Computed values

At the PET-OMAD-S (machine-learned potential) level, HfMoC (P3m1) shows a formation energy of -0.49 eV/atom.
At the PET-OMat-S (machine-learned potential) level, NbTiN2 (P-6m2, hexagonal) shows a formation energy of -1.34 eV/atom.
According to r2SCAN, MoGeSi (P4/nmm) has a formation energy of -0.27 eV/atom.
At the r2SCAN level, Al5MoNbTi (P4/mmm, tetragonal) shows a formation energy of -0.32 eV/atom.
According to PBEsol, ZrHf3N4 (Pm-3m, cubic) has a formation energy of -1.89 eV/atom.
At the PET-OMat-S (machine-learned potential) level, InTlS2-II (R-3m, rhombohedral) shows a formation energy of -0.53 eV/atom.
According to PBEsol, WTaTi2N2 (P4mm, tetragonal) has a formation energy of -0.65 eV/atom.
At the PBE level, InAl2N3 (I-4m2) shows a formation energy of -0.87 eV/atom.